DFT results

Q: What does r2SCAN meta-GGA give for Sn on As's site in zinc-blende AlAs in F-43m (charge -1)?
A: The Sn off-centering distance d_off is 0.00 angstrom.

Q: What does r2SCAN meta-GGA give for indium-site tin (SnIn) in zinc-blende InP in F-43m, #216 (charge state +1)?
A: The Sn off-centering distance d_off is 0.00 angstrom.